| Formula | Symmetry | Functional | V/N [Å3/atom] |
|---|---|---|---|
| Sr3MgGe2O8 | P2_1/c, No. 14 | r2SCAN | 15.4 |
| LaBiO2Te | I41/amd | r2SCAN+rVV10 | 21.0 |